DFT results

2H-WSe2, Se-site P, 2H polytype, at the measured lattice, charge -1, atom: Se with 3 W at 2.52 Å, 3.3 Å from the defect by r2SCAN ΔSCF (remark: such values missed their lab check, which had only other elements) => core-level Se 3d binding-energy shift (relative to the perfect crystal) -0.44 eV, initial-state part of the Se 3d shift (relative to the perfect crystal) -0.44 eV, final-state (screening) part of the Se 3d shift (relative to the perfect crystal) 0.00 eV
a-HfO2/ML-WSe2, Se atom (bonded to 3 W at 2.51 to 2.53 Å and 1 Hf at 3.33 Å; 1.6 Å into the monolayer WSe2 from the interface) in a stack by PBEsol ΔSCF on HSE06+D3(BJ) geometries (remark: atoms' shifts narrowly missed their lab check; one small model of the interface) => core-level Se 3d binding-energy shift (relative to the mean line inside the monolayer WSe2) 0.21 eV, initial-state part of the Se 3d shift (relative to the mean line inside the monolayer WSe2) 0.22 eV, final-state (screening) part of the Se 3d shift (relative to the mean line inside the monolayer WSe2) -0.01 eV
diamond-cubic Ge [Fd-3m], substitutional Se dopant, at the measured lattice, charge +2, atom: Se with 4 Ge at 2.59 to 2.60 Å, part of the defect by HSE06 ΔSCF on r2SCAN geometries (remark: such values missed their lab check, which had only other elements; one k-point can split like atoms by about 0.3 eV; less sure, as charge may have moved towards the hole) => core-level Se 3d binding-energy shift (relative to Se on Ge's site at charge 0) 1.03 eV
diamond cubic Si [Fd-3m], substitutional S dopant paired with a substitutional Se dopant, charge +2, atom: Se with 3 Si at 2.40 to 2.41 Å, part of the defect by HSE06 ΔSCF on r2SCAN geometries (remark: such values missed their lab check, which had only other elements; one k-point can split like atoms by about 0.3 eV; less sure, as charge may have moved towards the hole) => core-level Se 3d binding-energy shift (relative to Se on Si's site at charge 0) 0.58 eV
InGaZnO4 [P2/m], O-site Se, Ga and Zn ordered in rows, charge +4, on the O site with 1 Ga at 1.94 Å and 3 In at 2.21 to 2.23 Å, atom: Se with 2 O at 1.78 to 1.85 Å, 3 In at 2.52 to 3.09 Å, 1 Ga at 2.77 Å and 1 Zn at 2.83 Å, part of the defect by HSE06 ΔSCF on r2SCAN geometries (remark: such values missed their lab check, which had only other elements) => core-level Se 3d binding-energy shift (relative to Se on O's site at charge 0) 4.91 eV
B4 ZnO, O-site Se, charge +2, atom: Se with 1 O at 1.94 Å and 4 Zn at 2.39 to 2.61 Å, part of the defect by r2SCAN ΔSCF (remark: such values missed their lab check, which had only other elements; less sure, as charge may have moved towards the hole) => core-level Se 3d binding-energy shift (relative to Se on O's site at charge 0) 2.34 eV, final-state (screening) part of the Se 3d shift (relative to Se on O's site at charge 0) -0.23 eV
monoclinic HfO2 [P21/c], O-site Se, charge +2, on the O site with 3 Hf at 2.04 to 2.14 Å, atom: Se with 2 O at 1.92 to 2.34 Å and 8 Hf at 2.53 to 3.47 Å, part of the defect by HSE06 ΔSCF on r2SCAN geometries (remark: such values missed their lab check, which had only other elements) => core-level Se 3d binding-energy shift (relative to Se on O's site at charge 0) 2.77 eV
amorphous Al2O3 on monolayer WSe2, Se atom (bonded to 3 W at 2.52 Å; 1.6 Å into the monolayer WSe2 from the interface) in a stack by r2SCAN ΔSCF on HSE06+D3(BJ) geometries (remark: atoms' shifts narrowly missed their lab check; one small model of the interface) => core-level Se 3d binding-energy shift (relative to the mean line inside the monolayer WSe2) 0.01 eV